First-principles data

We ran harmonic transition-state theory on rev-vdW-DF2 on the reaction cyclo[C(CH)CCCHCH]* → CHCCHCHCC* on Si-terminated PtSi(011) (axes b < a < c) (remark: this method missed its lab check on barriers) and found that its log10 of the forward rate constant in s⁻¹ at 200 °C is -13.7, its log10 of the forward rate constant in s⁻¹ at 300 °C is -8.8, its log10 of the forward rate constant in s⁻¹ at 400 °C is -5.3 and its log10(k_rev/s⁻¹) at 300 °C is -3.9.

When the conversion of Al(CH3CH(CH2)CH3)3* and CoCl2* into Al(CH3CH(CH2)CH3)3Cl* and CoCl* on aluminum/cobalt-terminated CoAl(110) is calculated with harmonic transition-state theory on optB88-vdW//rev-vdW-DF2 (remark: the same calculation in rev-vdW-DF2 missed its lab check on barriers; the program warned about an electronic state; only an estimate, as no saddle converged), the log10 of the forward rate coefficient in s⁻¹ per surface site at 200 °C, for unit coverages of the reactants is 12.3, the log10 of the forward rate coefficient in s⁻¹ per surface site at 300 °C, for unit coverages of the reactants is 12.3, the log10 of the forward rate coefficient in s⁻¹ per surface site at 400 °C, for unit coverages of the reactants is 12.2 and the log10 of the site-normalized backward rate constant in s⁻¹ at unit coverages, 300 °C is 10.0.

When the surface reaction CH2CHCHCH2O_ads → CH2CHCHCH2_ads + O_ads on single-crystal Rh(111) is calculated with harmonic transition-state theory on rev-vdW-DF2 (remark: this method missed its lab check on barriers), the log10 of the forward rate constant in s⁻¹ at 200 °C is 6.5, the log10 of the forward rate constant in s⁻¹ at 300 °C is 7.7, the log10 of the forward rate constant in s⁻¹ at 400 °C is 8.6 and the log10 of the site-normalized backward rate constant in s⁻¹ at unit coverages, 300 °C is 1.9.

When the reaction NH3* + I* → NH2* + HI* on Al/Ir-terminated IrAl(110) is calculated with harmonic transition-state theory on rev-vdW-DF2 (remark: this method missed its lab check on barriers), the log10 of the forward rate coefficient in s⁻¹ per surface site at 200 °C, for unit coverages of the reactants is -4.7, the log10 of the forward rate coefficient in s⁻¹ per surface site at 300 °C, for unit coverages of the reactants is -1.8, the log10 of the forward rate coefficient in s⁻¹ per surface site at 400 °C, for unit coverages of the reactants is 0.2 and the log10 of the site-normalized backward rate constant in s⁻¹ at unit coverages, 300 °C is 11.5.

When the reaction Ru(Me-amd)* → Ru(CH3NC(CH3)NCH2)* + H* on Al-terminated RuAl(100) (Me-amd: N,N'-dimethylacetamidinate) is calculated with harmonic transition-state theory on RPBE//rev-vdW-DF2 (remark: the barrier may be too low, as DFT didn't follow the whole path), the log10 of the forward rate constant in s⁻¹ at 200 °C is 7.5, the log10 of the forward rate constant in s⁻¹ at 300 °C is 8.5, the log10 of the forward rate constant in s⁻¹ at 400 °C is 9.3 and the log10 of the site-normalized backward rate constant in s⁻¹ at unit coverages, 300 °C is 2.4.

We ran harmonic transition-state theory on optB88-vdW//rev-vdW-DF2 on the conversion of adsorbed ScBr3 and adsorbed AlI2 into adsorbed AlBrI2 and adsorbed ScBr2 on Al/Sc-terminated Al3Sc(111) (remark: the same calculation in rev-vdW-DF2 missed its lab check on barriers; the barrier may be too low, as DFT didn't follow the whole path) and found that its log10 of the forward rate coefficient in s⁻¹ per surface site at 200 °C, for unit coverages of the reactants is 5.3, its log10 of the forward rate coefficient in s⁻¹ per surface site at 300 °C, for unit coverages of the reactants is 6.7, its log10 of the forward rate coefficient in s⁻¹ per surface site at 400 °C, for unit coverages of the reactants is 7.8 and its log10 of the site-normalized backward rate constant in s⁻¹ at unit coverages, 300 °C is 13.1.

We ran harmonic transition-state theory on optB88-vdW//rev-vdW-DF2 on the dissociation of Mo(H2O)N* into MoN* and H2O* on Mo/N-terminated β-Mo2N(001) (remark: the same calculation in rev-vdW-DF2 missed its lab check on barriers) and found that its log10 of the forward rate constant in s⁻¹ at 200 °C is 7.0, its log10 of the forward rate constant in s⁻¹ at 300 °C is 8.0, its log10 of the forward rate constant in s⁻¹ at 400 °C is 8.7 and its log10 of the site-normalized backward rate constant in s⁻¹ at unit coverages, 300 °C is 10.5.

When the reaction CH3NCH* → CH3N* + CH* on Al-terminated θ-CuAl2(001) is calculated with harmonic transition-state theory on rev-vdW-DF2 (remark: this method missed its lab check on barriers), the log10 of the forward rate constant in s⁻¹ at 200 °C is 2.0, the log10 of the forward rate constant in s⁻¹ at 300 °C is 3.9, the log10 of the forward rate constant in s⁻¹ at 400 °C is 5.3 and the log10 of the site-normalized backward rate constant in s⁻¹ at unit coverages, 300 °C is -6.5.